We ran transition-state theory on r2SCAN+rVV10 on the etch step (*Si)2(*SiH)CH + HCl(g) → (*Si)(*SiH)CH2 + *SiCl (HCl breaking the C-Si back bond; C in place of the reacting Si atom) on Si(100)-(2×1), with one H on each dimer atom (1.18 nm² cell) (remark: this method missed its lab check on barriers) and found that its log10 of the rate of crossing the barrier in s⁻¹ (from the gas at 1 Torr, per free site, 25 °C) is -14.7, its log10 of the rate of crossing the barrier in s⁻¹ (from the gas at 1 Torr, per free site, 250 °C) is -7.1, its log10 of the rate of crossing the barrier in s⁻¹ (from the gas at 1 Torr, per free site, 600 °C) is -3.0, its log10 of the rate constant of crossing the barrier in s⁻¹ (from the adsorbed state, 25 °C) is -8.8 and its log10 of the rate constant of crossing the barrier in s⁻¹ (from the adsorbed state, 250 °C) is 0.1.